Computed values

Q: What does PBEsol give for the band of the S-H stretch of SH bonded to Hf (one mode per cell) at the reacting site after the step O-Hf(OMe)3* + H2S → O-Hf(OMe)2(SH)* + MeOH (earlier: Hf(OMe)4 monomer binds at O-H and loses OMe as MeOH) on α-cristobalite SiO2(101) with 4.9 single silanols per nm² (1.6 nm² cell) (remark: not checked against measurements; the product may have lower forms; rough, from few k-points)?
A: The IR intensity per cell summed over both in-plane directions is 1.0 km/mol.